Simulation summary

| crystal | space group | system | method | result |
|---|---|---|---|---|
| BaSi₂O₂N₂ | Pbcn | Ba vacancy migration, ion charge: 2, path: the easiest | r²SCAN on a learned potential's paths | migration energy 0.74 eV |
| Mg₃PdGa₃ (1 0 0) surface | C2/m | Mg termination above Ga | r2SCAN | direction-averaged surface stress (tensile positive) 1.6 N/m |